Computed values

We ran r2SCAN shifted to the HSE06 gap on Na3NbS4 [Fdd2, No. 43] and found that its refractive index at long wavelengths is 2.19, its electronic permittivity is 4.80, its refractive index at 589 nm is 2.34, its birefringence at long wavelengths is 0.028, its birefringence at 589 nm is 0.037 and its Abbe number is 9.7.

When FeNpTiO6 [P42nm, No. 102] is calculated with r2SCAN+U shifted to the HSE06 gap, the refractive index at long wavelengths is 2.56, the electronic permittivity is 6.56, the refractive index at 589 nm is 2.61, the birefringence at long wavelengths is 0.427, the birefringence at 589 nm is 0.335 and the onset of direct absorption at 1 per μm is 1.80 eV.